Simulation summary

r²SCAN+rVV10 gives the band of the Si-H stretch of SiH3 bonded to Ge (one mode per cell) at the reacting site before the step SiH3* → SiH* + H2(g) (at two bonded surface atoms (Ge-SiH3 and Ge-H)) on otherwise hydrogen-terminated Si(110) surface (cell area 1.3 nm²) a d_avg of the bonds involved in the stretching mode of 1.479 Å and a bond-projected interatomic force constant in Cartesian coordinates of 17.1 eV/Å².